vdW-DF-C09 predicts that L10 PtPd (space group P4/mmm) (remark: without LO-TO splitting) has a highest zone-center phonon of 214 cm-1.